Task: estimate the r²SCAN result for InZn₅Ag₇ (Imm2, orthorhombic).
Answer: CIE 1976 lightness 91, a* 0.00, CIE 1976 b* coordinate 1 and chroma in the CIE L*a*b* colour space 1

Q: What does r²SCAN give for Rh8GeSb2 (Immm)?
A: The CIE 1976 lightness is 85, the a* is 1, the CIE 1976 b* coordinate is 2 and the chroma in the CIE L*a*b* colour space is 2.

Task: estimate the r²SCAN result for In₂ZnCo₃ (P4/mmm, tetragonal).
Answer: CIE 1976 lightness 76, a* -1, CIE 1976 b* coordinate 4 and chroma in the CIE L*a*b* colour space 4

Q: What does r²SCAN give for In₆Sr₅Ba (Cmmm, orthorhombic)?
A: The CIE 1976 lightness is 81, the a* is 0.00, the CIE 1976 b* coordinate is -4 and the chroma in the CIE L*a*b* colour space is 4.

Task: estimate the r²SCAN result for Ga₂Nd (P6/mmm, hexagonal).
Answer: CIE 1976 lightness 73, a* -8, CIE 1976 b* coordinate 1 and chroma in the CIE L*a*b* colour space 8

Q: What does r²SCAN give for MgIn8Ga6 (R-3)?
A: The CIE 1976 lightness is 92, the a* is -1, the CIE 1976 b* coordinate is 0.00 and the chroma in the CIE L*a*b* colour space is 1.

Task: estimate the r²SCAN result for BiPt₆Sc₁₂ (Im3̄, cubic).
Answer: CIE 1976 lightness 76, a* -3, CIE 1976 b* coordinate 4 and chroma in the CIE L*a*b* colour space 5

Q: What does r²SCAN give for CuCaSrGe₃ (Fmmm, orthorhombic)?
A: The CIE 1976 lightness is 73, the a* is -1, the CIE 1976 b* coordinate is -2 and the chroma in the CIE L*a*b* colour space is 2.

Task: estimate the r²SCAN result for ZnAgYLa (F4̄3m, cubic).
Answer: CIE 1976 lightness 74, a* 7, CIE 1976 b* coordinate -4 and chroma in the CIE L*a*b* colour space 8

Q: What does r²SCAN give for Ga₅Ca₆ (Immm, orthorhombic)?
A: The CIE 1976 lightness is 77, the a* is 8, the CIE 1976 b* coordinate is 0.00 and the chroma in the CIE L*a*b* colour space is 8.

Q: What does r²SCAN give for Zn₂Y₃ (P4/mbm, tetragonal)?
A: The CIE 1976 lightness is 78, the a* is 0.00, the CIE 1976 b* coordinate is 13 and the chroma in the CIE L*a*b* colour space is 13.

Q: What does r²SCAN give for Ga₄Ca₃Ge₂ (C2/m, monoclinic)?
A: The CIE 1976 lightness is 74, the a* is -2, the CIE 1976 b* coordinate is 0.00 and the chroma in the CIE L*a*b* colour space is 2.

Task: estimate the r²SCAN result for Ga₂Ni₄Sr (I4/mcm, tetragonal).
Answer: CIE 1976 lightness 77, a* 1, CIE 1976 b* coordinate 7 and chroma in the CIE L*a*b* colour space 7

Task: estimate the r²SCAN result for Ga₁₁AuBa (C2/m, monoclinic).
Answer: CIE 1976 lightness 92, a* 0.00, CIE 1976 b* coordinate 0.00 and chroma in the CIE L*a*b* colour space 0.00

Task: estimate the r2SCAN+rVV10 result for BiSr₃Te₄ (I4/mmm, tetragonal).
Answer: CIE 1976 lightness 46, a* 4, CIE 1976 b* coordinate -15 and chroma in the CIE L*a*b* colour space 16

Task: estimate the r²SCAN result for InIrNiMg (F4̄3m, cubic).
Answer: CIE 1976 lightness 80, a* 0.00, CIE 1976 b* coordinate 7 and chroma in the CIE L*a*b* colour space 7